Formula; Case; Functional; Remark; d_min(Ge–Si) [Å]; Longest Ge–Si bond length [Å]; Ge–In bond length to the adsorbate [Å]
buckled-dimer Si0.5Ge0.5(100)p(2×2) surface without adsorbates; "surface Ge atom (bonded to 3 Si, and to In of the adsorbate; 0.3 Å below the adsorbate-free surface's top heavy atom) beside reacted InMe3 (split into CH3In (on Ge and Si), CH3 (on Ge) and CH3 (on Si)), coverage 0.82 per nm²"; r²SCAN+rVV10; "one random arrangement of the alloy; other products may be lower"; 2.43; 2.46; 2.70